DFT results

Q: What does TPSS give for the zinc selenide ZnSe (space group P6_3/mmc, no. 194) (remark: doubtful: it includes the strain energy of another functional's geometry)?
A: The E − EZB is 252.0 meV/atom.

Q: What does r2SCAN+D3(BJ) give for BN (space group P63/mmc)?
A: The E − EZB is 1872 meV/atom.

Task: estimate the GFN1-xTB (tight binding) result for wurtzite SiC (started as wurtzite).
Answer: E − EZB 40.90 meV/atom

Task: estimate the LDA (VWN) result for rock-salt ZnS (remark: doubtful: it includes the strain energy of another functional's geometry).
Answer: E − EZB 273.0 meV/atom